| compound | space group | functional | result |
|---|---|---|---|
| CsCe2AgS5 | I4/mcm | r²SCAN+rVV10 | density of states effective mass for electrons 11 mₑ; effective density of states for electrons at room temperature 8.9e+20 cm^-3; energy difference between the first and second conduction bands 0.00 eV; mh 0.92 mₑ; DOS effective mass m*_DOS (holes) 1.8 mₑ; effective density of states in the valence band at room temperature 6.1e+19 cm^-3 |
| Sr2ScO3Cl | P4/nmm | DFT (r2SCAN) | density of states effective mass for electrons 0.68 mₑ; effective density of states for electrons at room temperature 1.4e+19 cm^-3; energy difference between the first and second conduction bands 0.07 eV; mh 1.8 mₑ; DOS effective mass m*_DOS (holes) 3.7 mₑ; effective density of states in the valence band at room temperature 1.8e+20 cm^-3 |
| Pu2O2S | P-3m1 | DFT (r2SCAN) | density of states effective mass for electrons 4.9 mₑ; effective density of states for electrons at room temperature 2.8e+20 cm^-3; splitting between the lowest CB and the next like-spin CB 0.05 eV; mh 3.3 mₑ; DOS effective mass m*_DOS (holes) 3.6 mₑ; effective density of states in the valence band at room temperature 1.7e+20 cm^-3 |
| KNa2SbSe4 | I-42m | r²SCAN+rVV10 | density of states effective mass for electrons 0.70 mₑ; effective density of states for electrons at room temperature 1.5e+19 cm^-3; energy difference between the first and second conduction bands 2.08 eV; mh 1.8 mₑ; DOS effective mass m*_DOS (holes) 2.9 mₑ; effective density of states in the valence band at room temperature 1.3e+20 cm^-3 |
| Li4Be3(PO4)3Br sodalite | - | DFT (r2SCAN) | density of states effective mass for electrons 0.54 mₑ; effective density of states for electrons at room temperature 9.9e+18 cm^-3; energy difference between the first and second conduction bands 1.53 eV; mh 22 mₑ; DOS effective mass m*_DOS (holes) 24 mₑ; effective density of states in the valence band at room temperature 2.9e+21 cm^-3 |
| C10H10N4S | P-1 | r²SCAN+rVV10 | density of states effective mass for electrons 2.7 mₑ; effective density of states for electrons at room temperature 1.1e+20 cm^-3; energy difference between the first and second conduction bands 0.32 eV; mh 3.2 mₑ; DOS effective mass m*_DOS (holes) 5.2 mₑ; effective density of states in the valence band at room temperature 3e+20 cm^-3 |
| Cs8H5F3 | R-3m | r²SCAN+rVV10 | density of states effective mass for electrons 0.89 mₑ; effective density of states for electrons at room temperature 2.1e+19 cm^-3; energy difference between the first and second conduction bands 0.02 eV; mh 0.70 mₑ; DOS effective mass m*_DOS (holes) 0.67 mₑ; effective density of states in the valence band at room temperature 1.4e+19 cm^-3 |
| CsTi(SO4)2 | P-1 | r²SCAN+U | density of states effective mass for electrons 9.5 mₑ; effective density of states for electrons at room temperature 7.3e+20 cm^-3; splitting between the lowest CB and the next like-spin CB 0.03 eV; exchange splitting between the conduction band minima of the two spin channels 0.63 eV; mh 14 mₑ; DOS effective mass m*_DOS (holes) 8.5 mₑ |
| C23H34O3 | P1 | r²SCAN+rVV10 | density of states effective mass for electrons 15 mₑ; effective density of states for electrons at room temperature 1.4e+21 cm^-3; energy difference between the first and second conduction bands 1.07 eV; DOS effective mass m*_DOS (holes) 17 mₑ; effective density of states in the valence band at room temperature 1.8e+21 cm^-3; ΔE(VB1–VB2) 0.34 eV |
| CsZn2(BO3)F2 | R32 | DFT (r2SCAN) | density of states effective mass for electrons 0.53 mₑ; effective density of states for electrons at room temperature 9.8e+18 cm^-3; energy difference between the first and second conduction bands 3.30 eV; mh 2.2 mₑ; DOS effective mass m*_DOS (holes) 6.5 mₑ; effective density of states in the valence band at room temperature 4.2e+20 cm^-3 |
| LiMnIrH6 | F-43m | DFT (r2SCAN) | density of states effective mass for electrons 1.3 mₑ; effective density of states for electrons at room temperature 3.6e+19 cm^-3; splitting between the lowest CB and the next like-spin CB 0.00 eV; mh 3.5 mₑ; DOS effective mass m*_DOS (holes) 9.8 mₑ; effective density of states in the valence band at room temperature 7.7e+20 cm^-3 |
| Ni3PtO2(BO3)2 | C2/m | r²SCAN+U | density of states effective mass for electrons 16 mₑ; effective density of states for electrons at room temperature 1.7e+21 cm^-3; splitting between the lowest CB and the next like-spin CB 0.00 eV; mh 6.7 mₑ; DOS effective mass m*_DOS (holes) 10 mₑ; effective density of states in the valence band at room temperature 8.3e+20 cm^-3 |